DFT results

Formula & Symmetry & System & Theory & Remark & Result \\
\hline
Co$_4$Cu$_3$Ge$_2$ & P$\bar{3}$m1 & - & DFT-PBEsol & - & N(E) within ~0.2 eV of E$_F$ 0.811 states/eV per atom; electron spin polarization in an energy window around E$_F$ -48.96 %; maximum local spin moment 0.800 μ_B \\
NbCo2Cu & P4/mmm & - & DFT-PBEsol & - & N(E) within ~0.2 eV of E$_F$ 0.209 states/eV per atom; average Fermi velocity 4.018 10⁵ m/s; Hill-averaged shear modulus G$_H$ 111.1 GPa; Young's modulus (Voigt–Reuss–Hill average) 287.8 GPa; stiffness matrix element C11 345.9 GPa; stiffness matrix element C12 158.1 GPa \\
cubic perovskite BaNbO$_3$ & - & - & AM05 & - & N(E) within ~0.4 eV of E$_F$ 0.252 states/eV per atom \\
Ti4GaSi & I422 & - & DFT-r2SCAN & without LO-TO splitting & highest Γ-point phonon frequency 397 1/cm \\
BiRhSe & P2$_1$3 & - & HISS & - & average volume per atom 20.7 Å^3/atom \\
MoRu2Zn & Fm-3m & at 10 GPa & DFT-PBEsol & - & N(E) within ~0.2 eV of E$_F$ 0.246 states/eV per atom; average Fermi velocity 5.003 10⁵ m/s \\
Cu$_2$InSn$_4$ & R$\bar{3}$m & under biaxial strain of +2% in the (11$\bar{2}$0) plane & r2SCAN+SOC & - & calculated band gap 0.00 eV \\
Al$_3$BaZn$_2$ & P6/mmm & - & SCAN & - & calculated band gap 0.00 eV \\
Zr4S3SeTe4 & P3m1 & on the lattice of Sn4S3SeTe4 & rVV10 & without LO-TO splitting & highest Γ-point phonon frequency 257 1/cm \\
At$_2$BiH & P6$_3$/mmc & - & r2SCAN+D3(BJ) & - & m$_h$* (harmonic average over directions) 0.253 m0 \\
PdAg8 & I4/mmm & - & WC & - & N(E) within ~0.2 eV of E$_F$ 0.259 states/eV per atom \\
CsCu2BiCl6 & R-3 & - & DFT-PBEsol & - & calculated lowest direct band-gap energy E$_{dir}$ 2.065 eV \\